DFT results

Task: estimate the HSE06 on r2SCAN+rVV10 geometries result for polar orthorhombic (Pca21) ZrO2 with Al on 12.5% of the cation sites and compensating vacancies on 3.12% of the O sites, with the dopants filling adjacent cation planes in turn, normal to the polar phase's b axis (stress-free, Zr28Al4O62 cell, uniform polarization reversal through the tetragonal structure) (remark: not checked against measurements; the polar phase is strongly distorted; the tetragonal structure is distorted; the reversed state isn't stable).
Answer: barrier to reach the tetragonal phase 3.3 meV per formula unit